{"compound": "vapor-phase TaF4(NiPr2) splitting into neutral TaF4 and NiPr2 fragments", "method": "PBE0-D3(BJ)//ωB97X-D3(BJ)", "remark": "not checked against measurements", "bond dissociation energy at 0 K [eV]": 3.69}
{"compound": "adsorbed SiH4 reacting with adsorbed Cl to give adsorbed SiH3 plus adsorbed HCl on the Si-terminated (110) surface of Mo3Si precovered with 8.9 Cl per nm²", "system": "cell cross-section 1.35 nm^2", "method": "RPBE//rev-vdW-DF2", "remark": "the layer rearranges into a higher form than its reference, and a lower one may exist; it binds differently on the clean surface", "energy of the transition state less that on the clean surface, both relative to the gas [eV]": 4.13}
{"compound": "cleavage of the Ti–O bond by HCl in water for the Ti(OH)2F-OTi(OH)3 cluster model of TiO2", "system": "1 M preassembled etchant plus 3 more explicit water molecules, initial binding of the incoming ligand at the metal, not the lowest channel identified", "method": "ωB97M-V/SMD//B3LYP-D4", "remark": "this method missed its lab check; the metal has fewer neighbors than in many solids, so may react far more easily than its film; the metal may hold too few waters; ωB97M-V's barriers on metals are below measured ones; forms with a further bridge, which can be much lower, were left out", "Gibbs energy barrier at 25 °C (largest rise from the reactants or any minimum reached first) [kJ/mol]": 42.2}
{"compound": "zinc-blende ZnS", "space_group": "F-43m", "system": "S-on-Zn antisite defect (SZn), ground-state structure at each charge state q", "method": "r2SCAN", "remark": "not checked against measurements", "relaxation volume (charge 0) [Å³]": 9.2, "slope of the formation energy with tensile biaxial strain in the (001) plane (charge 0, minimum over orientations) [meV/%]": -36, "slope of the formation energy with tensile biaxial strain in the (001) plane (charge 0, maximum over orientations) [meV/%]": -36, "slope of the formation energy with tensile strain under uniaxial stress along [110] (charge 0, minimum over orientations) [meV/%]": -36, "slope of the formation energy with tensile strain under uniaxial stress along [110] (charge 0, maximum over orientations) [meV/%]": -2}
{"compound": "polar orthorhombic (Pca21) Hf0.5Zr0.5O2", "system": "biaxially strained (0%) (101) film, single Hf16Zr16O64 SQS, coherent polarization reversal through the tetragonal structure", "method": "r2SCAN+rVV10", "volume per cation site (at the transition state) [Å³]": 33.43, "calculated band gap (at the transition state) [eV]": 4.9}
{"compound": "hydroxylated α-Al2O3(0001) surface with 15.3 bridging OH groups per nm²", "system": "Al atom (in C4H10AlO2; bonded to 2 O, and to 3 O of the surface) of the adsorbed product of the step O-AlMe(OiPr)* + H2O2 → O-Al(OMe)(OiPr)* + H2O (earlier: AlMe2(OiPr) monomer binds at O-H and loses Me as CH4), surface concentration Γ = 0.73 nm⁻²", "method": "r2SCAN ΔSCF on r2SCAN+rVV10 geometries", "remark": "its lab check passed, but had no case like this; the product may have lower forms", "core-level Al 2p3/2 binding-energy shift (relative to the substrate's own line) [eV]": 0.13, "initial-state part of the Al 2p3/2 shift (relative to the substrate's own line) [eV]": -0.24, "final-state (screening) part of the Al 2p3/2 shift (relative to the substrate's own line) [eV]": 0.37}
{"compound": "gas-phase reaction of Nb(N(CH3)2)5 with H2O2 to form Nb(N(CH3)2)4(OOH) and HN(CH3)2", "method": "PBE0-D3(BJ)//ωB97X-D3(BJ)", "remark": "the same calculation in ωB97M-V missed its lab check on activation energies; part of the path wasn't followed, so the barrier may be higher", "activation enthalpy at 298 K (from separated reactants, singlet path) [kJ/mol]": -30.9}
{"compound": "AlN(10-10), with one F on each top Al and one H on each top N", "system": "Cl atom (in BCl2; bonded to B; one of 2 alike) of reacted BCl3 (split into BCl2F (with F from the slab, with no bond to the surface) and Cl (on Al)), surface concentration Γ = 1.08 nm⁻²", "method": "r2SCAN on r2SCAN+rVV10 geometries", "remark": "other products may be lower", "Bader charge of Cl (ground state) [e]": -0.68, "Bader charge of Cl (with the core hole, counting its charge) [e]": 0.09, "adsorbate's gain of Bader electrons with the core hole (which overstates the charge transfer)": 0.11, "range of the initial-state Cl 2p3/2 shifts over the like atoms (highest less lowest) [eV]": 0.10}
{"compound": "α-cristobalite SiO2(101) with 4.9 NH2 per nm²", "system": "band of the C-C stretch of CH3 bonded to C (mixed with the N-C stretch of CH3 bonded to N; the higher in wavenumber of 2 such; 2 modes per cell) at the reacting site after the step N-H* + Hf(NEtMe)4 → N-Hf(NEtMe)3* + HNEtMe, 1.6 nm² cell", "method": "rev-vdW-DF2", "remark": "not checked against measurements; one of several forms of this termination; the product may have lower forms", "infrared intensity (per cell, field normal to the surface) [km/mol]": 25}
{"compound": "4H-silicon carbide", "system": "defect pair of a B substitutional on Si and a B substitutional on C (BSi–BC), 4H polytype, charge 0, on the C site with 4 Si at 1.89 Å and the Si site with 4 C at 1.89 to 1.90 Å, atom: B with 3 Si at 1.92 Å, part of the defect", "method": "r2SCAN ΔSCF", "remark": "such values missed their lab check, which had only other elements", "core-level B 1s binding-energy shift (relative to B on Si's site at charge -1) [eV]": -1.62, "initial-state part of the B 1s shift (relative to B on Si's site at charge -1) [eV]": -1.10, "final-state (screening) part of the B 1s shift (relative to B on Si's site at charge -1) [eV]": -0.52}
{"compound": "(2×1)-reconstructed Ge(100) surface with one Ge–OH and one Ge–H per dimer, all Ge–OH on the same side of the row", "system": "surface Ge atom (bonded to O and 2 Ge, and to F of the adsorbate; 1.5 Å below the adsorbate-free surface's top heavy atom) beside reacted F2 (split into 2 × F (on Ge)), surface concentration Γ = 0.78 nm⁻²", "method": "r2SCAN on r2SCAN+rVV10 geometries", "remark": "other products may be lower", "Bader charge of Ge (ground state) [e]": 1.27, "Bader charge of Ge (with the core hole, counting its charge) [e]": 1.23}
{"compound": "HZO", "space_group": "Pc", "system": "defect pair of a Ta substitutional on Hf and a La substitutional on Zr (TaHf–LaZr), polar orthorhombic phase, Hf and Zr in alternate (001) planes, charge -1, spin 1/2, about C1 symmetry, nucleus: La with 8 O at 2.25 to 2.93 Å, part of the defect, 3.74 Å from the atom with the most spin", "method": "PBEsol on HSE06 geometries", "net spin on the atom (in its Voronoi cell) [electrons]": 0.002}
{"compound": "Si-Si scission by HF(aq) (Si model cluster: SiF3-SiH(SiH3)2)", "system": "3 additional explicit water molecules, 1 M etchant, associative mechanism", "method": "ωB97M-V/C-PCM//B3LYP-D4", "remark": "this method missed its lab check; no saddle was found, so a constrained structure stands in for it", "Gibbs energy of the third transition state relative to the separated reactants (Si-O forms and 2 H transfers, 25 °C) [kJ/mol]": 95.1}
{"compound": "amorphous In-Zn mixed oxide with a molar In-to-Zn ratio of 2:1", "system": "O atom (bonded to 4 In; 3.93 Å from the defect) at an O vacancy (charge +2; the missing O was bonded to 3 In; nearest metals In at 1.9 Å, In at 2.2 Å, In at 2.5 Å, In at 3.0 Å and In at 3.2 Å)", "method": "HSE06 on r2SCAN geometries", "remark": "such values missed their lab check; a learned potential made the glass", "quadrupole coupling C_Q of ¹⁷O [MHz]": 2.45}
{"compound": "non-crystalline InGaZnO4", "system": "reaction Ga-O + HBr → Ga-Br + H-O of one molecule with one Ga-O bond, for a representative 1.84 Å bond between the Ga under attack (bound to 4 O) and the leaving-group O (bound to 2 Ga and 1 Zn, at 115° and 122° to the bond)", "method": "PBE0-D3(BJ) on r2SCAN+rVV10 geometries", "remark": "the same calculation in r2SCAN+rVV10 missed its lab check on reaction energies; a learned potential made the glass; other bonds change too; the search is unsure in glasses with a metal; the molecule splits at another bond first; the attacked bond doesn't fully break", "reaction energy (from the free gas and the empty glass, negative if favourable) [eV]": 1.53}
{"compound": "shorted metal-ferroelectric-metal structure of Pca2_1 Hf0.5Zr0.5O2(001) with O-terminated RuO2(100) as top and bottom electrodes", "system": "8 cation planes thick, ordered alloy, rutile RuO2 strained to fit the film, abrupt single-domain model, polarization counted from cubic fluorite, with 1/2 O removed and 1/2 F added for each outermost cation at its top interface, polarized toward the top interface", "method": "r2SCAN+rVV10", "remark": "not checked against measurements; an electrode reconstructed; an energy is sensitive to spin; the reference film became distorted at an interface; includes any change in the interface's reconstruction", "energy change from the stoichiometric interface (relative to O2 and F2 at 0 K, uncorrected) [eV per O replaced]": -1.37}
{"compound": "amorphous Ga-Zn mixed oxide with a molar Ga-to-Zn ratio of 5:1", "system": "O atom (bonded to 3 Ga and 1 Zn; 2.95 Å from the defect) at an O vacancy holding one H (charge -1; as H on metal; the missing O was bonded to 3 Ga; nearest metals Ga at 1.9 Å, Ga at 2.0 Å, Ga at 2.5 Å, Ga at 2.9 Å and Zn at 3.0 Å)", "method": "HSE06 on r2SCAN geometries", "remark": "such values missed their lab check; a learned potential made the glass; metals trap two of the electrons; includes a lasting rearrangement of the glass", "quadrupole coupling C_Q of ¹⁷O [MHz]": 3.54}
{"compound": "amorphous Ga2O3 (a-Ga2O3)", "system": "Ga atom (bonded to 5 O; 3.96 Å from the defect) at an O vacancy (charge 0; the missing O was bonded to 3 Ga; nearest metals Ga at 1.7 Å, Ga at 1.7 Å, Ga at 2.1 Å, Ga at 3.1 Å and Ga at 3.2 Å)", "method": "LAK on r2SCAN geometries", "remark": "such values missed their lab check; a learned potential made the glass", "quadrupole coupling C_Q of ⁷¹Ga [MHz]": 23.6}
{"compound": "monoclinic hafnium oxide", "space_group": "P21/c", "system": "defect pair of an O vacancy and a Sc substitutional on Hf (VO–ScHf), charge +2, spin 1/2, on the O site with 3 Hf at a mean 2.08 Å, about C1 symmetry, nucleus: Hf with 7 O at 2.04 to 2.31 Å, 2.31 Å from the atom with the most spin", "method": "HSE06", "remark": "the isotropic part lacks core polarization", "isotropic ¹⁷⁷Hf hyperfine coupling a [MHz]": -15.4, "axial ¹⁷⁷Hf hyperfine coupling b (A∥ = a + 2b) [MHz]": -0.47}
{"compound": "O interstitial near the polar-face interfaces of SiO2 on 4H-SiC, model 3", "system": "0.3 Å into the 4H-SiC from interface 1, the Si face, (0001), of 4H-SiC against SiO2, bonded to 2 Si at charge 0, bonded to 2 Si at charge -2", "method": "TASK", "remark": "one site in one model; a metastable level in HSE06; the defect moves or rebonds away from this site; its depth differs with its charge; the same calculation in HSE06 missed its lab check", "transition level above valence band of 4H-SiC (0/-1) [eV]": 0.84}
{"compound": "polar orthorhombic (Pca21) Hf0.5Zr0.5O2 with La on 6.25% of the cation sites and H on 3.12% of the anion sites", "system": "stress-free, one quasi-random Hf15Zr15La2O62H2 cell", "method": "PBEsol", "remark": "not checked against measurements", "lattice constant a [Å]": 5.265, "lattice constant b [Å]": 5.064, "lattice constant c [Å]": 5.092}
{"compound": "reaction Ni(tmeda)Cl2* → Ni(tmeda)Cl* + Cl* on Ni/Si-terminated NiSi(111) precovered with 3.9 I per nm²", "system": "1.54 nm² cell, tmeda: tetramethylethylenediamine", "method": "harmonic transition-state theory on rev-vdW-DF2", "remark": "this method missed its lab check on clean surfaces' barriers; any barrier to entering the layer is left out; may be too fast, as any rise to the separated fragments isn't counted", "log10 of the reaction probability per collision from the gas (300 °C, if the layer doesn't block it)": 0.0}
{"compound": "the third transition state in the aqueous cleavage of the Si-N bond of Si(NH2)2(OH)-NHSiH3 (a cluster model of silicon nitride) by F⁻", "system": "1 further explicit water, etchant at 1 mol/L, associative path; at this point: Si-N breaks and H transfer", "method": "ωB97M-V/SMD//B3LYP-D4", "Si-N Wiberg bond order (bond to the leaving group)": 0.21, "intrinsic atomic orbital charge on the central Si [e]": 1.82, "intrinsic atomic orbital charge on the leaving N [e]": -0.99}
{"compound": "Ru(0001), with a quarter layer of O in hcp hollows (2×2)", "system": "Br atom (bonded to Ti, and to 2 Ru of the surface; Br-Ti 2.86 Å, Br-surface Ru 2.61 to 2.62 Å) of intact adsorbed TiBr4, coverage 0.99 per nm²", "method": "r2SCAN+rVV10", "remark": "partly dissociated, with a bond stretched by over 18%; at best metastable, as a reacted form is lower; a bond of the surface opens", "height above the adsorbate-free surface's top heavy atom [Å]": 1.1}